Simulation summary

According to LAK with a full core hole on r2SCAN geometries, an O atom (neighbours Ga at 1.86 Å (which has 4 O), In at 2.20 Å (6 O), In at 2.22 Å (5 O), In at 2.29 Å (5 O)) in low-density a-InGaZnO4 (ρ = 5.53 g/cm³) (pristine, quenched model 1, 1 eV broadening, energies calibrated against the measured ZnO peak) (remark: not checked against measurements; a learned potential made the glass) has an O K-edge absorption cross section at the 1st of 3 peaks of 1.00 Mb, a X-ray absorption cross-section σ at the 2nd of 3 O K-edge peaks of 0.66 Mb and an O K-edge XANES intensity at the top of peak 3 of 3 (as a cross section) of 0.77 Mb.